[r²SCAN] amorphous InGaZnO₄ quenched at 270 K/ps, O atom (bonded to 3 In and 1 Zn; 3.52 Å from the defect) at an O vacancy (charge +2; the missing O was bonded to 2 In and 1 Ga; nearest metals Ga at 2.1 Å, In at 2.4 Å, In at 2.8 Å, Ga at 3.5 Å and In at 3.8 Å) (remark: not checked against measurements; a learned potential made the glass; includes a lasting rearrangement of the glass; without the cell's charged background, about 0.2 eV higher per unit of positive charge; with the core hole its sign may differ): O 1s BE shift (initial state only) vs. mean O BE of the defect-free film = 0.60 eV, defect-induced initial-state shift in the O 1s binding energy of the same atom = 0.45 eV